Calculated properties

OH-terminated amorphous SiO2 (4.1 OH nm⁻²), reaction O-H* + Ru(chd)(CO)3 → O-Ru(CO)3(chd·H)* (Ru(chd)(CO)3 = tricarbonyl(1,3-cyclohexadiene)ruthenium) at a full inhibitor layer of trimethoxy(propyl)silane (bound by Si(nPr)(OMe)3 + H* → SiC5H13O2* + CH4O; 2.8 per nm²), 1.45 nm² surface unit cell
functional: HSE06-D3(BJ)//r2SCAN+rVV10
remark: not checked against measurements; from a constrained structure, not a true saddle; one patch of a glass that a learned potential made; the slab has a lower form
ETS relative to the separated reactants: 5.65 eV
Ea from the adsorbed state: 6.25 eV
TS energy on the inhibited surface relative to that on the uninhibited surface, each at its best site: 5.79 eV

OH-terminated amorphous Al2O3 (7.2 OH nm⁻²), reaction AlMe3 → AlMe2* + Me* (AlMe3 = trimethylaluminium) at a full inhibitor layer of aniline (bound by aniline + OH* → C6H6N* + H2O; 4.5 per nm²), 1.11 nm² surface unit cell
functional: rev-vdW-DF2//r2SCAN+rVV10
remark: not checked against measurements; from a constrained structure, not a true saddle; one patch of a glass that a learned potential made; the slab has a lower form
ETS relative to the separated reactants: 1.76 eV
Ea from the adsorbed state: 2.14 eV
TS energy on the inhibited surface relative to that on the uninhibited surface, each at its best site: 2.80 eV

bare W(110) surface, reaction [CH3S]* + HfCl4 → Cl* + [CH3S]HfCl3 at a full inhibitor layer of methanethiol (bound by MeSH → CH3S* + ½ H2; 8.1 per nm²), 1.48 nm² surface unit cell
functional: rev-vdW-DF2//r2SCAN+rVV10
remark: not checked against measurements; from a constrained structure, not a true saddle
ETS relative to the separated reactants: 1.64 eV
Ea from the adsorbed state: 2.03 eV

amorphous Si3N4 with 4.3×10¹⁴ cm⁻² NH2 and 4.3×10¹⁴ cm⁻² NH, reaction [C6H4N3]* + MoO2Cl2 → Cl* + [C6H4N3]MoO2Cl at a full inhibitor layer of benzotriazole (bound by benzotriazole + NH2* → C6H4N3* + NH3; 3.4 per nm²), less one molecule per cell,, 1.16 nm² surface unit cell
functional: optB88-vdW//r2SCAN+rVV10
remark: not checked against measurements; from a constrained structure, not a true saddle; its edge-sharing tetrahedra may be unusually reactive; one patch of a glass that a learned potential made; the slab has a lower form
ETS relative to the separated reactants: -0.14 eV
Ea from the adsorbed state: 1.14 eV

amorphous HfO2 with 6.7 OH per nm², reaction Hf(NMe2)4 → HfC8H24N4(H)* (in which the surface's O-H bond parts, with what it took from the surface in brackets; Hf(NMe2)4 = tetrakis(dimethylamido)hafnium) at a full inhibitor layer of trichloro(propyl)silane (bound by Si(nPr)Cl3 + H* → SiC3H7Cl2* + HCl; 2.5 per nm²), less one molecule per cell,, 1.19 nm² cell
functional: rev-vdW-DF2//r2SCAN+rVV10
remark: not checked against measurements; one patch of a glass that a learned potential made
ETS relative to the separated reactants: -0.65 eV
Ea from the adsorbed state: 0.17 eV
TS energy on the inhibited surface relative to that on the uninhibited surface, each at its best site: 1.22 eV

bare Ru(0001) surface, reaction Hf(MeCp)2Me(OMe) → C14H19HfO* + H* (by C-H scission; Hf(MeCp)2Me(OMe) = methoxo(methyl)bis(methylcyclopentadienyl)hafnium) at a full inhibitor layer of pyridine (bound by pyridine → pyridine*; 2.5 per nm²), 1.57 nm² surface unit cell
functional: r2SCAN+rVV10
remark: not checked against measurements; the inhibitors move aside, over an unknown barrier
ETS relative to the separated reactants: 0.39 eV
Ea from the adsorbed state: 1.30 eV
TS energy on the inhibited surface relative to that on the uninhibited surface, each at its best site: 2.71 eV
E(adsorbed products) − E(separated reactants): -0.98 eV